{"formula": "ordered ZnS0.8Te0.2", "sg": "I-4, #82", "xc": "PBEsol", "long-wavelength refractive index (mean over directions)": 2.603}
{"formula": "ordered Mg0.4Cd0.6S0.6Se0.4", "sg": "R3m, #160", "xc": "AM05", "computed smallest direct gap [eV]": 0.945}
{"formula": "Ni4CuAgAl6", "sg": "C2/m", "xc": "r2SCAN", "volume [Å³ per atom]": 12.6}
{"formula": "Ga4BAs5", "sg": "I-4, #82", "xc": "AM05", "mean electron effective mass [electron masses]": 0.07}